crystal  space group  functional  remark  result
orthorhombic tantalum iron boride (TaFeB₂)  Pnma  r2SCAN  -  elastic constant C11 489 GPa; elastic constant C12 151 GPa; elastic constant C13 128 GPa; elastic constant C22 560 GPa; elastic constant C23 168 GPa; elastic constant C33 541 GPa
monoclinic Rh-Pt-Sn compound RhPt₂Sn₄  C2/m  r2SCAN  -  elastic constant C46 25.0 GPa
monoclinic niobium iron ruthenium arsenide (Nb₂FeRuAs₂)  Pm  r2SCAN  -  elastic constant C44 86.8 GPa; elastic constant C55 85.6 GPa; elastic constant C66 86.0 GPa; elastic constant C15 -4.9 GPa; elastic constant C25 6.5 GPa; elastic constant C35 1.2 GPa
tetragonal Cu-Au-In compound CuAu₄In₄  I-42m  r2SCAN  elastically unstable  elastic constant C11 99.2 GPa; elastic constant C12 54.5 GPa; elastic constant C13 44.1 GPa; elastic constant C33 73.1 GPa; elastic constant C44 8.9 GPa; elastic constant C66 -4.4 GPa
Mg3ZnO4  Cm  r2SCAN  -  elastic constant C11 177 GPa; elastic constant C12 102 GPa; elastic constant C13 89.5 GPa; elastic constant C22 206 GPa; elastic constant C23 108 GPa; elastic constant C33 202 GPa
tetragonal La-Zr-Zn compound La₂ZrZn  P4mm  r2SCAN  -  elastic constant C11 70.1 GPa; elastic constant C12 12.3 GPa; elastic constant C13 23.3 GPa; elastic constant C33 49.9 GPa; elastic constant C44 34.2 GPa; elastic constant C66 36.6 GPa
triclinic yttrium magnesium vanadium oxide (Y₄MgV₃O₁₂)  P-1  r2SCAN+U  -  elastic constant C45 0.1 GPa; elastic constant C46 -4.3 GPa; elastic constant C56 -0.5 GPa
Y10Ge3Sb3  P-62m  r2SCAN  -  elastic constant C11 148 GPa; elastic constant C12 52.2 GPa; elastic constant C13 35.2 GPa; elastic constant C33 115 GPa; elastic constant C44 45.7 GPa
tetragonal hafnium vanadium silicide (Hf₅VSi₄)  P4/m  r2SCAN  -  elastic constant C16 0.8 GPa
rhombohedral strontium telluride (Sr₄Te₃)  R-3m  r2SCAN+rVV10  -  elastic constant C11 47.9 GPa; elastic constant C12 17.9 GPa; elastic constant C13 17.5 GPa; elastic constant C33 51.7 GPa; elastic constant C44 15.4 GPa; elastic constant C14 -1.7 GPa
YB  Pnma  r2SCAN  -  elastic constant C11 136 GPa; elastic constant C12 39.9 GPa; elastic constant C13 55.9 GPa; elastic constant C22 240 GPa; elastic constant C23 20.3 GPa; elastic constant C33 159 GPa
tetragonal BaTiSe₂S  P4/mmm  r2SCAN+rVV10  -  elastic constant C11 113 GPa; elastic constant C12 44.9 GPa; elastic constant C13 50.5 GPa; elastic constant C33 140 GPa; elastic constant C44 40.7 GPa; elastic constant C66 29.2 GPa
triclinic Li₃BP₂O₈  P-1  r2SCAN  -  elastic constant C44 46.2 GPa; elastic constant C55 39.0 GPa; elastic constant C66 46.9 GPa; elastic constant C14 -1.6 GPa; elastic constant C15 -0.1 GPa; elastic constant C16 1.3 GPa
monoclinic manganese zirconium selenide (MnZrSe₃)  P2₁/m  r2SCAN+rVV10  -  elastic constant C46 -1.4 GPa
monoclinic copper indium oxide (Cu₃In₃O₈)  P2₁/c  r2SCAN  -  elastic constant C44 45.8 GPa; elastic constant C55 58.6 GPa; elastic constant C66 64.0 GPa; elastic constant C15 6.3 GPa; elastic constant C25 -12.8 GPa; elastic constant C35 -21.9 GPa
trigonal Ti-Nb-Ga compound Ti₃NbGa₂  P-3m1  r2SCAN  -  elastic constant C11 255 GPa; elastic constant C12 99.1 GPa; elastic constant C13 75.6 GPa; elastic constant C33 232 GPa; elastic constant C44 70.1 GPa; elastic constant C14 1.1 GPa
triclinic C₉H₇Mo₂N₇O₆  P-1  r2SCAN+rVV10  -  elastic constant C45 5.0 GPa; elastic constant C46 -1.7 GPa; elastic constant C56 3.8 GPa
monoclinic hafnium zirconium nickel arsenide (HfZrNiAs)  P2₁/m  r2SCAN  -  elastic constant C46 8.3 GPa
rhombohedral Sc-Ir compound Sc₄Ir₃  R-3m  r2SCAN  -  elastic constant C11 208 GPa; elastic constant C12 103 GPa; elastic constant C13 107 GPa; elastic constant C33 183 GPa; elastic constant C44 63.3 GPa; elastic constant C14 15.2 GPa
CaNi4Sn2  I4/mcm  r2SCAN  -  elastic constant C11 166 GPa; elastic constant C12 83.4 GPa; elastic constant C13 94.5 GPa; elastic constant C33 225 GPa; elastic constant C44 49.3 GPa; elastic constant C66 11.5 GPa
rhombohedral lithium tin oxide (Li₈SnO₆)  R-3  r2SCAN  -  elastic constant C15 24.8 GPa
YPt9Al2  P4/mmm  r2SCAN  -  elastic constant C11 299 GPa; elastic constant C12 182 GPa; elastic constant C13 181 GPa; elastic constant C33 307 GPa; elastic constant C44 101 GPa; elastic constant C66 94.0 GPa
ScGeSe  P4/nmm  r2SCAN  -  elastic constant C11 174 GPa; elastic constant C12 55.7 GPa; elastic constant C13 44.0 GPa; elastic constant C33 129 GPa; elastic constant C44 34.0 GPa; elastic constant C66 82.3 GPa
rhombohedral strontium yttrium rhodium oxide (Sr₃YRhO₆)  R-3c  r2SCAN  -  elastic constant C11 187 GPa; elastic constant C12 76.3 GPa; elastic constant C13 69.8 GPa; elastic constant C33 268 GPa; elastic constant C44 69.3 GPa; elastic constant C14 10.9 GPa